At the PBEsol level, SrZnO2 (Pnma) shows a lowest zone-centre optic mode frequency (negative when imaginary) of 42.15 1/cm, a ⟨ε∞⟩ of 4.317 and a directionally averaged long-wavelength refractive index of 2.078.